DFT results

Al3B2P5 in R3m, rhombohedral, gallium-for-aluminum substitution (site 2 of 3), 1 of 9 replaced; r2SCAN; substitutional energy 0.30 eV
AgInSn2 in P4/mmm, Cd substituting for Ag, 1 in 9; HSE06; substitutional energy 0.05 eV
CdHg7Te8 in Cm, monoclinic, antimony-for-tellurium substitution (site 3 of 8), 1 of 24 replaced; BEEF-vdW (remark: doubtful: it includes the strain energy of another functional's geometry); substitutional energy 0.90 eV
YCu2Zn3 in P6/mmm, hexagonal, platinum-for-copper substitution, 1 of 12 replaced; HSE06; substitutional energy -1.66 eV